DFT results

Crystal; Space group; System; Method; Remark; Result
Si(100)-(2×1) with the dangling bond of every dimer atom saturated by one H; -; "Br atom (in Br3Hf; bonded to Hf; one of 3 alike) of the adsorbed product of the step Si-H* + HfBr4 → Si-HfBr3* + HBr, adsorption density 0.85 nm⁻²"; r2SCAN on r2SCAN+rVV10 geometries; the product may have lower forms; "ground-state QTAIM charge of Br -0.55 e; Bader atomic charge q(Br) in the core-hole final state, hole charge counted 0.12 e; ΔN_Bader of the adsorbate (core-hole state minus ground state, overestimates charge transfer) 0.28; max–min spread in initial-state Br 3d5/2 chemical shifts among like atoms 0.08 eV"
amorphous Al₂O₃ with 7.2 OH groups/nm²; -; "Br atom (bonded to Si; Br-Si 2.40 Å; one of 2 alike) of intact adsorbed SiBr4, adsorption density 0.90 nm⁻²"; r2SCAN on r2SCAN+rVV10 geometries; "one small patch, and a learned potential made the glass; the surface is metastable, as it has a lower form; at best metastable, as a reacted form is lower"; "ground-state QTAIM charge of Br -0.67 e; Bader atomic charge q(Br) in the core-hole final state, hole charge counted 0.06 e; ΔN_Bader of the adsorbate (core-hole state minus ground state, overestimates charge transfer) 0.10; max–min spread in initial-state Br 3d5/2 chemical shifts among like atoms 0.23 eV"
bare RuAl(110); -; "Br atom (in Br3Ti; bonded to Ti, and to Ru of the surface; one of 3 alike) of reacted TiBr4 (split into Br3Ti (on Al and Ru) and Br (on Ru)), coverage 1.00 per nm²"; r2SCAN on r2SCAN+rVV10 geometries; other products may be lower; "ground-state QTAIM charge of Br -0.54 e; Bader atomic charge q(Br) in the core-hole final state, hole charge counted -0.01 e; ΔN_Bader of the adsorbate (core-hole state minus ground state, overestimates charge transfer) 0.66; max–min spread in initial-state Br 3d5/2 chemical shifts among like atoms 0.30 eV"
gaseous aluminium tribromide (AlBr3); -; "Br atom (bonded to Al; one of 3 alike), isolated molecule"; r2SCAN on r2SCAN+rVV10 geometries; -; "ground-state QTAIM charge of Br -0.75 e; Bader atomic charge q(Br) in the core-hole final state, hole charge counted 0.06 e"
amorphous Si3N4 with 4.3 NH2 and 4.3 NH per nm²; -; "Br atom (bonded to Hf; one of 4 alike) of intact adsorbed HfBr4, coverage 0.86 per nm²"; r2SCAN on r2SCAN+rVV10 geometries; "one small patch, and a learned potential made the glass; the surface is metastable, as it has a lower form; at best metastable, as a reacted form is lower"; "ground-state QTAIM charge of Br -0.63 e; Bader atomic charge q(Br) in the core-hole final state, hole charge counted 0.05 e; ΔN_Bader of the adsorbate (core-hole state minus ground state, overestimates charge transfer) 0.16; max–min spread in initial-state Br 3d5/2 chemical shifts among like atoms 0.13 eV"
clean (111) surface of copper; -; Br atom (bonded to Al) of intact adsorbed AlBr3, adsorption density 1.14 nm⁻²; r2SCAN on r2SCAN+rVV10 geometries; -; "ground-state QTAIM charge of Br -0.76 e; Bader atomic charge q(Br) in the core-hole final state, hole charge counted -0.04 e; ΔN_Bader of the adsorbate (core-hole state minus ground state, overestimates charge transfer) 0.68"
gaseous gallium tribromide (GaBr3); -; "Br atom (bonded to Ga; one of 3 alike), isolated molecule"; r2SCAN on r2SCAN+rVV10 geometries; -; "ground-state QTAIM charge of Br -0.44 e; Bader atomic charge q(Br) in the core-hole final state, hole charge counted 0.21 e"
bare Pnma-NiSi(010) (shortest cell edge along b); -; "Br atom (bonded to Si; one of 3 alike) of intact adsorbed SiBr4, adsorption density 0.89 nm⁻²"; r2SCAN on r2SCAN+rVV10 geometries; "the thin slab distorts; the surface is metastable, as it has a lower form; at best metastable, as a reacted form is lower; a charge-transfer final state, so the main line may lie higher"; "Bader atomic charge q(Br) in the core-hole final state, hole charge counted -0.06 e; ΔN_Bader of the adsorbate (core-hole state minus ground state, overestimates charge transfer) 0.84"
clean (111) surface of iridium; -; Br atom (bonded to 3 Ir of the surface) of adsorbed atomic Br, adsorption density 0.98 nm⁻²; r2SCAN on r2SCAN+rVV10 geometries; -; "ground-state QTAIM charge of Br -0.20 e; Bader atomic charge q(Br) in the core-hole final state, hole charge counted 0.10 e; ΔN_Bader of the adsorbate (core-hole state minus ground state, overestimates charge transfer) 0.70"
hydroxylated monoclinic HfO2(-111), with 2.3 terminal OH and 2.3 bridging OH per nm²; -; Br atom (bonded to Hf) of intact adsorbed HfBr4, coverage 0.76 per nm²; r2SCAN on r2SCAN+rVV10 geometries; "at best metastable, as a reacted form is lower; a bond of the surface opens"; "ground-state QTAIM charge of Br -0.60 e; Bader atomic charge q(Br) in the core-hole final state, hole charge counted 0.10 e; ΔN_Bader of the adsorbate (core-hole state minus ground state, overestimates charge transfer) 0.24"
α-cristobalite SiO2(101) with 4.9 single silanols per nm²; -; "Br atom (bonded to Zr; one of 4 alike) of intact adsorbed ZrBr4, coverage 0.61 per nm²"; r2SCAN on r2SCAN+rVV10 geometries; -; "ground-state QTAIM charge of Br -0.57 e; Bader atomic charge q(Br) in the core-hole final state, hole charge counted 0.09 e; ΔN_Bader of the adsorbate (core-hole state minus ground state, overestimates charge transfer) 0.10; max–min spread in initial-state Br 3d5/2 chemical shifts among like atoms 0.41 eV"
clean (0001) surface of cobalt; -; Br atom (bonded to 3 Co of the surface) of reacted HBr (split into Br (on Co) and H (on Co)), adsorption density 1.19 nm⁻²; r2SCAN on r2SCAN+rVV10 geometries; other products may be lower; "ground-state QTAIM charge of Br -0.44 e; Bader atomic charge q(Br) in the core-hole final state, hole charge counted 0.01 e; ΔN_Bader of the adsorbate (core-hole state minus ground state, overestimates charge transfer) 0.55"
Mo(110) slab with a p(2×1) array of O adatoms in threefold-coordinated hollows (½ monolayer); -; "Br atom (bonded to Hf, and to 2 Mo of the surface; one of 2 alike) of intact adsorbed HfBr4, adsorption density 0.89 nm⁻²"; r2SCAN on r2SCAN+rVV10 geometries; partly dissociated, with a bond stretched by over 18%; "ground-state QTAIM charge of Br -0.53 e; Bader atomic charge q(Br) in the core-hole final state, hole charge counted 0.01 e; ΔN_Bader of the adsorbate (core-hole state minus ground state, overestimates charge transfer) 0.55; max–min spread in initial-state Br 3d5/2 chemical shifts among like atoms 0.25 eV"
TiSi2; Fddd; Br trapped at a vacancy of Si, Br next to 5 Ti and 9 Si; r2SCAN meta-GGA; -; "net Bader charge of bromine -0.77 e; Bader atomic volume of bromine 18.6 Å^3"
clean NiAl(110) surface; -; Br atom (bonded to Al and 2 Ni of the surface) of reacted HBr (split into Br (on Al and Ni) and H (on Ni)), adsorption density 1.08 nm⁻²; r2SCAN on r2SCAN+rVV10 geometries; other products may be lower; "ground-state QTAIM charge of Br -0.61 e; Bader atomic charge q(Br) in the core-hole final state, hole charge counted -0.09 e; ΔN_Bader of the adsorbate (core-hole state minus ground state, overestimates charge transfer) 0.49"
bare MgO(100); -; "Br atom (bonded to Mg of the surface; accepting an H bond from O) of reacted HBr (split into Br (on Mg) and H (on O)), coverage 0.71 per nm²"; r2SCAN on r2SCAN+rVV10 geometries; other products may be lower; "ground-state QTAIM charge of Br -0.80 e; Bader atomic charge q(Br) in the core-hole final state, hole charge counted 0.03 e; ΔN_Bader of the adsorbate (core-hole state minus ground state, overestimates charge transfer) 0.17"